First-principles data

With DFT (PBEsol), we obtain for substitutional Ge on the Sb site (site 2 of 4) in a sheet of Sb$_4$Se$_3$Te$_3$ (1-in-8 replacement) (remark: doubtful) a work function of 5.17 eV.

Calculations on a sheet of Ga$_6$Te$_3$SeS$_2$ [Cm, No. 8] (2-layer slab) with HSE12s (remark: doubtful) yield an ionization energy of 5.52 eV.